When rhombohedral FeBiO3 (+2% biaxial strain in the (10-10) plane) is calculated with PBEsol+DMFT, the largest long-lived d-shell local moment in the paramagnetic state is 4.693 μB and the maximum equal-time d-shell moment is 4.721 μB.
When ordered PbSnSeTe0.5S0.5 [Cm] (-0.8% uniaxial strain along [010]) is calculated with r2SCAN (remark: doubtful: the cells may differ in a second way, such as a distortion that only some of them made, so their differences needn't come from the stated change), the strain energy is 0.808 meV/atom and the σ (uniaxial, tension positive) is -0.543 GPa.